DFT results

| compound | system | theory | ΔE_elec(triplet − singlet) [eV] |
|---|---|---|---|
| gaseous IrOBr | name: bromooxoiridium | r²SCAN-D4//ωB97X-D3(BJ) | 0.26 |
| gaseous ScH2⁻ | singlet, anion of: scandium dihydride | r²SCAN-D4//ωB97X-D3(BJ) | 0.13 |
| gaseous Mo(C6H6)(CO)2 | name: (benzene)dicarbonylmolybdenum | B2GP-PLYP-D3(BJ)//ωB97X-D3(BJ) | 0.58 |
| gaseous ZrO(OH)⁻ | singlet, anion of: hydroxooxozirconium | PBE0-D3(BJ)//ωB97X-D3(BJ) | 0.36 |